Computed values

single Ru adatom on Cu(100) with Cr in a quarter of its top layer
functional: r²SCAN+rVV10
remark: this method missed its lab check on metal adatoms; functionals disagree on its spin; the added element's arrangement is assumed
adatom adsorption energy E_ads (gas-phase atom as zero, negative if bound): -4.396 eV

InGaZnO4 quenched into the amorphous state at 3 K ps⁻¹, O atom (bonded to 1 In, 2 Ga and 1 Zn; 2.88 Å from the defect) at an O vacancy holding one H (charge +1; as H on metal; the missing O was bonded to 1 In, 1 Ga and 2 Zn; nearest metals Zn at 1.7 Å, Zn at 1.8 Å, Ga at 2.1 Å, In at 3.0 Å and Zn at 3.2 Å)
functional: HSE06 on r²SCAN geometries
remark: such values missed their lab check; a learned potential made the glass; includes a lasting rearrangement of the glass
¹⁷O C_Q: -2.38 MHz

gas-phase dissociation Ru(allyl)Br(CO)2⁻ → Ru(allyl)(CO)2⁻ + Br
functional: ωB97M-V//ωB97X-D3(BJ)
remark: not checked against measurements
dissociation energy (T = 0 K): 2.98 eV

monoclinic HfO2, complex of a hydrogen interstitial and a nitrogen interstitial, N↑ − N↓ equivalent to 0 μB at q = 0 and 1 μB at q = -1
functional: HISS
remark: one charge is never the lowest (negative U)
configuration coordinate displacement ΔQ for the 0/-1 transition: 4.03 amu^½ Å
largest atom displacement on changing charge state, 0/-1: 0.48 Å

the reaction SiBr3Cl* → SiBr3* + Cl* on Si-terminated NbSi2(10-12)
functional: harmonic transition-state theory on rev-vdW-DF2
remark: this method missed its lab check on barriers; the path may rise further; only an estimate, as no saddle converged
base-10 logarithm of the forward reaction rate constant in s⁻¹ at 200 °C: 8.4
base-10 logarithm of the forward reaction rate constant in s⁻¹ at 300 °C: 9.1
base-10 logarithm of the forward reaction rate constant in s⁻¹ at 400 °C: 9.6
log10 of the reverse rate constant in s⁻¹ at 300 °C, per site at unit coverages: -3.3
log10 of the reactive sticking coefficient at 300 °C: -3.9

amorphous oxide with a metal composition of In:Ga:Zn = 1:3:6, O atom (neighbours Ga at 1.83 Å (which has 4 O), Zn at 2.05 Å (5 O), Zn at 2.06 Å (4 O), In at 2.20 Å (6 O); 3.7 Å from the defect) at an O vacancy holding one H (charge +1; as H on metal; the missing O was bonded to 2 In, 1 Ga and 1 Zn; nearest metals In at 1.8 Å, Zn at 2.2 Å, Ga at 2.2 Å, In at 2.5 Å and Zn at 3.4 Å)
functional: LAK ΔSCF on r²SCAN geometries
remark: not checked against measurements; a learned potential made the glass; includes a lasting rearrangement of the glass; without the cell's charged background, about 0.2 eV higher per unit of positive charge
oxygen 1s core-level binding energy minus its mean value in the film without defects: 0.15 eV

α-Al2O3 (0001) (hydroxylated, bridging OH: 15.3 nm⁻²), surface O atom (bonded to 2 Al, and to Hf of the adsorbate; accepting an H bond from O; level with the adsorbate-free surface's top heavy atom) beside the adsorbed product of the step O-H* + Hf(NEtMe)4 → O-Hf(NEtMe)3* + HNEtMe, surface coverage 0.73 nm⁻²
functional: r²SCAN+rVV10
remark: the product may have lower forms
d_min(O–Al): 1.79 Å
largest bond length d(O–Al): 1.88 Å
O–Hf(ads) bond length: 2.08 Å
H···acceptor distance of the hydrogen bond accepted from O: 2.15 Å

model native oxide of Cu: Cu2O(100), bridging OH coverage 5.6 per nm², 3-hexyne adsorbed, 1.43 nm² periodic slab, gas held at 10 Pa
functional: transition-state theory on r²SCAN+rVV10
remark: not checked against measurements
log10 of the equilibrium site occupancy (fraction of sites) by the intact molecule at 250 °C, neglecting reactions: -5.7